Computed values

With r2SCAN meta-GGA, we obtain for Mg4GeS2 (space group Fd-3m, no. 227) a B_0 of 51 GPa.

With r2SCAN meta-GGA, we obtain for Nb5WOs2 (space group P3121) a B_0 of 252 GPa.

Calculations on the (111) Ti6GeSi surface (space group P-4, no. 81) with r2SCAN meta-GGA yield a surface energy of 2.1 J/m^2.

With r2SCAN meta-GGA, we obtain for the (112) Mg2WPt9 surface (space group P4/mmm, no. 123) a surface energy of 1.9 J/m^2.

With r2SCAN+U, we obtain for TiSnVO6 (space group P42nm, no. 102) a crystallographic density D_x of 5.37 g/cc and an energy relative to competing phases of 31 meV atom⁻¹.

With r2SCAN (on a learned potential's structures, which DFT didn't relax again where its forces were small, with any size correction from that potential's own relaxations), we obtain for CaMnO2 (space group R-3m, no. 166) (ion: H, by: interstitial, directions: 1) a diffusion barrier of interstitial hydrogen along the most favourable path of 0.48 eV.

With r2SCAN meta-GGA, we obtain for Mg5Zn4O9 (space group C2/m, no. 12) a crystallographic density D_x of 5.13 g/cc, an energy relative to competing phases of 44 meV atom⁻¹ and a cohesion energy of 4.56 eV per atom.

When Zr2SnC (P63/mmc) is measured, the density is 7.2 g/cm³ (theoretical density from lattice parameters). With r2SCAN meta-GGA, we obtain for Zr2SnC MAX phase (space group P63/mmc) a crystallographic density D_x of 7.19 g/cc, a cohesion energy of 6.44 eV per atom and a DOS at the Fermi level of 0.39 per eV per atom.

With r2SCAN meta-GGA, we obtain for BaCa11Si4Se10 (space group P21/m, no. 11) a crystallographic density D_x of 3.58 g/cc, an energy relative to competing phases of 38 meV atom⁻¹ and a cohesion energy of 4.50 eV per atom.

Calculations on Mg23ZnSb4As4N8 (space group Pmm2) with r2SCAN meta-GGA yield a B_0 of 91 GPa.

Calculations on KHf2N3 (space group I4/mmm) with r2SCAN meta-GGA yield a G-modulus of 65 GPa and a Young's modulus E of 172 GPa.

Calculations on a neutral vacancy on the Cd sublattice (V_Cd) in CdIn3As3Te (space group R3m, no. 160) (Cd-rich regime) with r2SCAN+rVV10 yield a ΔE_f of 2.4 eV.

Calculations on the (100) surface of Cu2SeS (space group Pna21) with r2SCAN meta-GGA yield a surface energy of 0.5 J/m^2.

With r2SCAN+rVV10, we obtain for Na4Mo3As3H (space group P21/m, no. 11) (non-spin-polarized) a formation energy per atom of -0.3 eV per atom.

Calculations on Ca3Pd4Sn13 (space group Pm-3n, no. 223) with r2SCAN meta-GGA yield a crystallographic density D_x of 7.25 g/cc, an energy relative to competing phases of 41 meV atom⁻¹, a cohesion energy of 3.68 eV per atom and a DOS at the Fermi level of 0.29 per eV per atom.

Calculations on the (11-3) Ba3Pt2Bi7 surface (space group P2/m, no. 10) with r2SCAN+rVV10 yield a WF of 3.5 eV.